At the HISS level, an O vacancy near the interface of amorphous Al2O3 on bixbyite In2O3(001) (7.2 Å into the bixbyite In2O3 from interface 2, at a site bonded to 4 In) (remark: one site in one model; the same calculation in HSE06 missed its lab check) shows a +2/+1 thermodynamic transition level with respect to the VBM of bixbyite In2O3 of 3.47 eV and a +1/0 thermodynamic transition level with respect to the VBM of bixbyite In2O3 of 3.47 eV.